Calculated properties

2H-WS₂ (space group P63/mmc) with Cl replacing 1.56% of the S atoms (5.7×10²⁰ cm⁻³), ordered uncharged dopants in a bulk layered crystal, r2SCAN+rVV10-optimized lattice of the undoped material, spin-orbit effects ignored | LAK on r2SCAN+rVV10 geometries (remark: not checked against measurements; its carriers are neither clearly free nor bound) | calculated mean energy of the in-gap dopant band (majority spin, VBM = 0): 1.15 eV | calculated in-gap impurity band minimum above the VBM (majority spin): 0.99 eV | calculated height of the majority-spin in-gap dopant band top above the VB edge: 1.27 eV | proportion of majority-spin in-gap impurity band states occupied by electrons: 60 % | Cl site-projected character of the majority-spin impurity band (IB) within the bandgap: 7 % | degree of localisation of the majority-spin in-gap impurity band on the atoms neighbouring Cl: 53 %